* wurtzite InN (space group P6$_3$mc), Mo$_{\mathrm{i}}$ center: r²SCAN (remark: the spin is unsure; a lower state may be missing) unpaired electron number in the q = +5 state 1
* ZB GaAs, (O$_{\mathrm{As}}$–Si$_{\mathrm{Ga}}$) defect complex, charge 0, atom: Si with 1 O at 1.62 Å and 3 As at 2.37 to 2.51 Å, part of the defect: r²SCAN ΔSCF (remark: such values missed their lab check; one k-point can split like atoms by about 0.3 eV; the frozen core may make Si's shifts 10 to 20% too large) Si 2p XPS chemical shift vs. Si on the Ga site (q = +1) 0.03 eV, initial-state contribution to the Si 2p core-level shift relative to substitutional Si on the Ga site in charge state +1 -0.27 eV, final-state contribution to the Si 2p core-level shift relative to Si on the Ga site in charge state +1 0.30 eV